First-principles data

Within r2SCAN, YCo$_4$Sn$_6$ in I$\bar{4}$2m, #121 is found to have a density of states within about 0.4 eV of the Fermi level of 0.543 states/eV per atom, a shear modulus (Hill average) of 56.06 GPa, a Young's modulus (Hill average) of 144.1 GPa, an elastic constant C11 of 200.8 GPa, an elastic constant C12 of 49.42 GPa and an elastic constant C13 of 74.06 GPa.

The (101) surface of YFeB in P4/nmm (12.7 Å film) was studied in HSE06, where its net magnetic moment equals 0.56 μB per atom.

VPt$_8$ in I4/mmm, #139 was studied in MS-B86bl, where its density of states within about 0.4 eV of the Fermi level equals 0.999 states/eV per atom.

V$_3$Co$_{13}$ in Amm2, #38 was studied in r2SCAN (remark: doubtful), where its density of states within about 0.4 eV of the Fermi level equals 0.936 states/eV per atom, its spin polarisation near the Fermi level equals -41.05 % and its largest spin moment on one atom equals 1.823 μB.

the (100) RhPt surface in P4/nmm, #129 (10.9 Å thick film) was studied in PET-MAD-S 1.6 (machine-learned potential), where its surface energy equals 2.31 J/m².

Within HSE12, the (10$\bar{1}$0) Cs$_2$KI$_3$ surface in P$\bar{3}$m1, #164 (13.6 Å thick film) is found to have a calculated band gap of 4.25 eV.

MnFe$_4$PtNi$_2$ in Cm, #8 was studied in r2SCAN (remark: doubtful: it includes the strain energy of another functional's geometry), where its formation energy equals -0.09 eV per atom.

Within PBEsol, the (110) surface of ThSb in Pm-3m (8.1 Å film) is found to have a surface energy of 0.91 J/m².

Within r2SCAN, the (010) surface of BaAg2Te2 in Pnma (9.2 Å film) is found to have an ionization potential of 4.42 eV.

A neutral Al-on-Sc antisite (next to 1 Ag, 3 Al and 4 Ga) in Sc4AgGa2Al in R-3m (32-atom cell) was studied in r2SCAN, where its mean outward shift of the defect site's first shell of neighbours equals -0.064 Å and its largest shift of a host atom equals 0.246 Å.

Within PBEsol, the (110) K$_5$AuI$_4$ surface in I4/mmm, #139 (13.9 Å thick film) is found to have an electron affinity of 2.15 eV.

Within SevenNet-0 (machine-learned potential), a Lu$_{\mathrm{Sc}}$ center in Sc$_4$TiAl$_3$ in P4/mmm, #123 (1 out of 16) (remark: doubtful: it relaxed to a cell whose proportions differ from the given one's by over 8%) is found to have a substitution energy of 0.05 eV.

Zn$_2$Al$_7$ in P$\bar{3}$1m, #162 was studied in r²SCAN+D3(BJ), where its volume equals 15.4 Å³ per atom.

Within r2SCAN, the (11$\bar{2}$0) Ir$_3$Co surface in R$\bar{3}$m, #166 (6.7 Å thick film) (remark: doubtful) is found to have a work function of 4.59 eV.

A Bi$_{\mathrm{Ga}}$ center in D03 Fe$_3$Ga in Fm$\bar{3}$m, #225 (1 out of 8) was studied in PBEsol, where its substitution energy equals 2.40 eV.

Within r²SCAN+rVV10, Ni substituting for Co in Pb2CoTeO6 in C2/m (1 in 4) is found to have a substitution energy of 0.05 eV.

Within r²SCAN+SOC, Ta23TiAl6C18 in P31m is found to have a density of states within about 0.4 eV of the Fermi level of 0.295 states/eV per atom.

Within PBEsol, a (110)-oriented film of Ta$_3$Ag$_2$ (approximately 7 Å thick) is found to have a lattice constant a of 4.727 Å, a lattice constant b of 15.37 Å, a mean distance to the nearest neighbour of 2.745 Å and a height between the outermost atoms of 4.797 Å.

Pb substituting for Ca (13-fold site) in Ca4In2O in I41/amd (1 in 16) was studied in r²SCAN+rVV10 (remark: doubtful: it includes the strain energy of another functional's geometry), where its substitution energy equals 1.14 eV.

Within PBEsol+DMFT, the (110) FePt$_4$Pd$_4$ surface in I4/mmm, #139 (11.6 Å thick film) is found to have a largest lasting moment of a d shell in the paramagnet of 2.954 μB and a largest instantaneous moment of a d shell of 3.080 μB.

Within r2SCAN, a Pb$_{\mathrm{Ga}}$ center in Na$_3$GaF$_6$ in R$\bar{3}$, #148 (1 out of 4) is found to have a substitution energy of 4.22 eV.

Fe$_2$PtAu in P4/mmm, #123 was studied in rMS-RPBEl (remark: doubtful: it includes the strain energy of another functional's geometry), where its formation energy equals -0.15 eV per atom.

the (101) MgS surface in P4$_2$/mnm, #136 (10.5 Å thick film) was studied in revTPSS (remark: doubtful: it includes the strain energy of another functional's geometry), where its surface energy equals 0.62 J/m².

NiBi$_3$ in Pnma, #62 was studied in r2SCAN, where its density of states within about 0.4 eV of the Fermi level equals 0.464 states/eV per atom.